Calculated properties

formula	space group	case	measured	theory	remark	result
marcasite-type CoSb2 (010)	-	Sb termination above Co	-	r2SCAN meta-GGA	-	isotropic surface stress f (tensile positive) 0.3 N/m
KNaNdTaO5	P4/nmm, tetragonal	V_Na center, at the defect's most favorable μ limit	-	r²SCAN with HSE06 band edges	-	E_f(q = +3, EF = E_VBM) 0.19 eV; E_f(q = +2, EF = E_VBM) 0.67 eV; E_f(q = 0, EF = E_VBM) 1.95 eV; E_f(q = -1, EF = E_VBM) 3.12 eV
alpha-Al	-	dilute Si impurity	-	r2SCAN meta-GGA	it replaces Al	solution energy referenced to the solute's elemental chemical potential 0.60 eV; heat of solution ΔH_sol at the solubility limit 0.60 eV; solute relaxation volume -2.4 Å³ per solute atom; E_bind of the solute with its most strongly bound neighboring vacancy 0.09 eV
CuPt-ordered InAs0.5P0.5	R3m, rhombohedral	As_In center, site at 0 0 0, multiplicity 3, Wyckoff letter a	-	r²SCAN+rVV10 with HSE06 band edges	further charges may be stable	emission FWHM at 300 K for hole capture in charge state +1 0.24 eV
theta-Ni2Si (0001)	P63/mmc, hexagonal	half a layer of Ni termination above NiSi	Ni2Si (Pnma): work function 4.9 eV	r2SCAN meta-GGA	-	electron work function 4.45 eV
double perovskite Ba2GdNbO6 (001)	I4/m, tetragonal	O termination above 2 Ba and, on the other side, GdNbO4 termination above O	-	r2SCAN meta-GGA	-	surface energy γ̄ (mean of top and bottom surfaces) 1.03 J/m^2; E − E_VBM of occupied surface states 0.56 eV; mean surface stress (fxx + fyy)/2 (tension positive) 1.4 N/m
TaW7	R-3m, rhombohedral	neutral V_W center, Wyckoff site 18h, x = 0.17, y = 0.83, z = 0.46, tungsten-rich growth	-	r2SCAN meta-GGA	-	unrelaxed formation energy E_f 4.28 eV; change in net magnetisation 0.0 Bohr magnetons
Sc3ZrAl8	R3m	(01-12) surface, ending in 2 Sc over 2 Al and, on the other side, ending in 6 Al over ScZr	-	r2SCAN meta-GGA	-	surface energy γ̄ (mean of top and bottom surfaces) 1.46 J/m^2; mean surface stress (fxx + fyy)/2 (tension positive) 1.5 N/m
Sc4PdAgZn2 (10-11)	R-3m, rhombohedral	half a layer of Ag termination above Sc	-	r2SCAN meta-GGA	-	isotropic surface stress f (tensile positive) 1.4 N/m
Mg5Zn	P4/mmm	(001) surface, ending in Mg over Mg and Zn	-	r2SCAN meta-GGA	-	electron work function 3.57 eV
Bi3GaS6	Cmc21, orthorhombic	S_i center	-	HSE06 hybrid DFT	further charges may be stable	(+2/+4) defect level above the top of the valence band 0.86 eV; (+2/+4) defect level below the bottom of the conduction band 1.28 eV; (0/+2) defect level above the top of the valence band 1.20 eV; (0/+2) defect level below the bottom of the conduction band 0.95 eV; (-2/0) defect level above the top of the valence band 1.56 eV; (-2/0) defect level below the bottom of the conduction band 0.59 eV
RbZn2(BO3)Cl2	R32, rhombohedral	V_O center, at the defect's most favorable μ limit	-	r²SCAN with HSE06 band edges	further charges may be stable	formation energy (EF = Eg/2) 2.09 eV
ordered Sr0.2Ca0.8O	C2/m, monoclinic	Li_Ca center, 4i site at (0.4, 0, 0.6)	-	r²SCAN with HSE06 band edges	-	(-1/0) defect level above the top of the valence band 0.88 eV; (-1/0) defect level below the bottom of the conduction band 4.28 eV
KGdS2 (10-14)	R-3m, rhombohedral	S termination above KGd, from the bulk band edges	-	r²SCAN+rVV10	-	conduction band minimum below the vacuum level 2.46 eV
Mg2HgSe3	Cc	La on Hg's site	-	HSE06 hybrid DFT	further charges may be stable	(0/+1) defect level above the top of the valence band 2.17 eV; (0/+1) defect level below the bottom of the conduction band 0.03 eV
BaIn2Te2S2 (010)	Cccm, orthorhombic	half a layer of Ba termination above S	-	r²SCAN+rVV10	-	shift of the outer Ba atoms toward the vacuum, relative to the slab midplane -0.43 Å
Cd2GeAs4 (001)	Pnma, orthorhombic	2 As termination above 2 Cd, from the bulk band edges	-	HSE06 hybrid DFT	-	ionisation energy 4.79 eV
Ba3Ga2N4 (111)	Pnna, orthorhombic	Ga termination above Ba, from the bulk band edges	-	HSE06 hybrid DFT	-	ionisation energy 2.33 eV
AgCuZnSnSe4	I-4	F on Se's site, in the growth that favours it most	-	r²SCAN+rVV10 with HSE06 band edges	-	E_f(q = +1, EF = E_VBM) 0.96 eV; E_f(q = -1, EF = E_VBM) 1.90 eV
CsTmSiS4 (011)	P212121, orthorhombic	S (out of 3 S) termination above half a layer of Tm, S, Si, 2 S (out of 3 S) and Cs	-	r²SCAN+rVV10	-	shift of the outer S atoms toward the vacuum, relative to the slab midplane -0.12 Å
Mg2ZnP2	P3m1	Co on Mg's site, site 1a at 0 0 0	-	r²SCAN with HSE06 band edges	further charges may be stable	emission FWHM at 300 K for hole capture in charge state -1 0.36 eV
CoPd3Cu2 (100)	P4/mmm, tetragonal	CoCu2 termination above 3 Pd	-	r2SCAN meta-GGA	-	electron work function 4.55 eV
CaSn2F6	P-1, triclinic	Li_Ca center	-	HSE06 hybrid DFT	-	(-1/+1) defect level above the top of the valence band 1.10 eV; (-1/+1) defect level below the bottom of the conduction band 3.20 eV
wurtzite AlN	P63mc, hexagonal	Hf_Al-Be_Al	-	r2SCAN meta-GGA	-	lowest calculated energy vs. the NN pair (charge 0, separation 4.37 Å) 0.29 eV